Compound; Space group; System; Functional; Remark; Result
clean Cu(111); -; inhibitor layer of pentanenitrile (bound by BuCN → C5H8N* + ½ H2), 1.48 nm² cell, 0.7 molecules per nm²; r2SCAN+rVV10; this layer may not form; surface work function 4.49 eV
tungstenite (WS2); P63/mmc, #194; interstitial manganese (Mn_i), with the pure elements as reservoirs; hybrid DFT (HSE06); "a lower state may be missing; a hybrid suits this metal reservoir poorly; not checked against measurements"; "formation energy with the Fermi level at midgap 1.12 eV; favoured charge state with the Fermi energy at the middle of the band gap 2 e; formation energy in the +2 charge state with the Fermi level at the valence band maximum -0.47 eV; formation energy in the +1 charge state with the Fermi level at the valence band maximum 0.60 eV"
gas-phase reaction Zr(MeCp)(NMe2)3 → Zr(MeCp)H(NMe2)2 + MeN=CH2; -; -; CCSD(T)//PBE0-D3(BJ); not checked against measurements; heat of reaction at 298 K (ΔH, negative if exothermic) 176.8 kJ/mol
bare Ru(0001) versus amorphous HfO2 with 6.7 OH per nm²; -; "initial uptake of bis(ethylcyclopentadienyl)ruthenium after the inhibitor trimethoxy(propyl)silane (100 Pa; a full layer wherever it stays), precursor at 10 Pa"; transition-state theory on r2SCAN+rVV10 (no better than guessing on published processes); "this method missed its lab check on sticking probabilities; first steps on ideal surfaces, not a film's selectivity; one patch of a glass that a learned potential made; this approach missed its lab check on selectivity; uptake on Ru(0001) is rough"; log10 of the Ru(0001)/HfO2 uptake rate ratio at 150 °C 38.6
amorphous ternary oxide containing indium and gallium in a mole ratio of 1 to 2; -; "O atom (bonded to 2 In and 1 Ga; 3.99 Å from the defect) at an O vacancy (charge 0; the missing O was bonded to 2 In and 2 Ga; nearest metals Ga at 1.5 Å, In at 1.9 Å, In at 2.3 Å, Ga at 2.5 Å and Ga at 3.4 Å)"; DFT (r2SCAN); "such values missed their lab check; a learned potential made the glass"; "¹⁷O quadrupole coupling constant (C_Q) 4.78 MHz; quadrupolar asymmetry parameter η_Q 0.87"
amorphous Al2O3 surface with an OH density of 7.2 nm⁻²; -; "reaction O-H* + AlMe2(OiPr) → O-AlMe2* + iPrOH (AlMe2(OiPr) = isopropoxodimethylaluminium) at a full inhibitor layer of (dimethylamino)trimethylsilane (bound by SiMe3(NMe2) + H* → SiC3H9* + C2H7N; 2.7 per nm²), 1.11 nm² cell"; rev-vdW-DF2//r2SCAN+rVV10; "not checked against measurements; one patch of a glass that a learned potential made; the slab has a lower form"; "final-state energy with products adsorbed, relative to reactants at infinite separation -0.96 eV; overall energy change of reaction from isolated reactants to isolated products -0.18 eV"
fluorinated β-phase Ga2O3(010) with 11.6 F per square nanometre; -; reaction Ga* + F* + Hdmae(g) → Ga(dmae)* + HF(g) (dmae = 2-dimethylaminoethoxide) at a top Ga atom (originally bonded to 3 F and 2 O), 1.37 nm² cell; ωB97M-V//r2SCAN+rVV10; "not checked against measurements; the surface is metastable, as it has a lower form"; reaction energy for uptake of the ligand -1.70 eV
V_O near an interface of HfO2/SiO2/Si(110); -; 0.5 Å into the amorphous SiO2 from interface 1, the upper (110) face of Si against SiO2, total charge 0, reaction: Si-Si + H2 → Si-H + H-Si; HSE06 + transition-state theory with a kT/h prefactor; "one path at one site in one model; not checked against measurements"; "log10 of the zero-point-energy-corrected forward reaction frequency in Hz (s⁻¹) at 125 °C -2.4; log10 of the zero-point-energy-corrected forward reaction frequency in Hz (s⁻¹) at 400 °C 4.1; log10 k_r (s⁻¹, ZPE-corrected, T = 125 °C) -10.7; log10 k_r (s⁻¹, ZPE-corrected, T = 400 °C) -0.8"
Ti-substituted wurtzite Al0.67Sc0.33N (cation-site fraction 6.25%) with compensating cation vacancies (cation-site fraction 2.08%); -; stress-free, one quasi-random Al28Sc16Ti3N48 cell, uniform polarization reversal through the layered hexagonal structure; r2SCAN+rVV10; -; "average displacement of the anions with respect to the cations 0.846 Å; path-averaged Z* per anion -3.07 e"
hydroxylated monoclinic ZrO2(-111), with 4.5 bridging OH per nm²; -; "S atom (in SH; bonded to H, and to 2 Zr of the surface; accepting an H bond from O) of reacted H2S (split into SH (on Zr) and H (on O)), coverage 0.75 per nm²"; r2SCAN on r2SCAN+rVV10 geometries; other products may be lower; "ground-state partial charge on S from Bader analysis -0.59 e; Bader charge of S with the core hole (hole charge included) -0.35 e; core-hole-induced increase in the adsorbate's Bader electron count (overestimates CT) 0.30"
gas-phase negative ion formation via e⁻ + CoHF2 → CoF2⁻ + H; -; -; PBE0-D3(BJ)//ωB97X-D3(BJ); not checked against measurements; 0 K thermochemical threshold energy -0.66 eV
rutile-structured TiO2 with Ti-site Zr substitution (1 in 8 f.u.); -; (101) film clamped to the lattice of IrO2, space group P-1; DFT-PBEsol; "not checked against measurements; for one orientation of the dopants"; "wavenumber of the lowest-lying optic mode at the Brillouin-zone centre (24-atom cell, no LO–TO splitting) 27 cm⁻¹; highest zone-centre optical phonon frequency in the 24-atom cell without LO-TO splitting 826 cm⁻¹"